Compound  Symmetry  Case  Functional  Remark  Result  experiment
LiIrSi₂O₆  R3, No. 146  -  DFT-LDA  doubtful  hole mass (harmonic mean over directions) 2.801 m_e  -
AuZn5  P21/m  -  DFT (PBEsol)  -  volume 15 Å³/atom  -
beryllium iron silicide (BeFe₂Si)  P4/mmm, No. 123  -  r2SCAN+SOC  -  density of states within about 0.2 eV of the Fermi level 0.736 states/eV per atom; largest spin moment on one atom 0.735 μB; largest orbital moment on one atom, in size 0.027 μB  -
Cd₃Zn₃S₂Se₄  P3m1, No. 156  -  M11  -  computed smallest direct gap 6.412 eV  -
ZnGaNO  Pca2₁, No. 29  -  PBE0  doubtful  reflectance at 589 nm 11.95 %; extinction coefficient at 589 nm 0.000  -
WNb3S7Te  Pm  -2.4% biaxial strain in the (001) plane  r2SCAN+rVV10  -  density of states within about 0.4 eV of the Fermi level 0.588 states/eV per atom; energy relative to the unstrained cell 18.89 meV/atom; mean in-plane stress, positive in tension -6.248 GPa  -
CdSb₂S₄  R3̄m, No. 166  -  rSCAN  -  computed smallest direct gap 0.974 eV  -
La6InSe8  Fm-3m  -  HSE06 hybrid DFT  -  lowest optical phonon at the zone centre (negative if imaginary) 52.00 cm⁻¹  -
BaCaRuGaO₆  F4̄3m, No. 216  -  SevenNet-l3i5 (machine-learned potential)  not the ground state; without LO-TO splitting  highest zone-center phonon frequency 728 cm-1  -
PtP₂O₂  R3̄m, No. 166  -  vdW-DF-cx  -  density of states within about 0.2 eV of the Fermi level 0.244 states/eV per atom  -
TlRhCrO6  P312  -  SevenNet-0 (machine-learned potential)  -  lowest optical phonon at the zone centre (negative if imaginary) 52.77 cm⁻¹  -
NbVBr6  P-31m  on the lattice of NbVI6  DFT-LDA  -  computed band gap 0.0 eV  -
6H-ZnS  -  uniaxially strained by -3% along [112̄0]  DFT (PBEsol)  -  hole mass (harmonic mean over directions) 0.417 m_e; energy relative to the unstrained cell 5.462 meV/atom; uniaxial stress, positive in tension -2.978 GPa  unstrained ZnS (wurtzite, P63mc): hole mass = 0.6 m_e
magnesium iridium cobalt carbide (MgIr₂CoC)  P4/mmm, No. 123  -  MS2  -  volume 13 Å³/atom  -
BaAlBO₃F₂  P6₃/m, No. 176  external pressure of 4 GPa  r2SCAN meta-GGA  doubtful  hole mass (harmonic mean over directions) 4.939 m_e  -
tin carbide (SnC)  P3m1, No. 156  -  HSE06@PBE  -  computed band gap 1.6 eV  -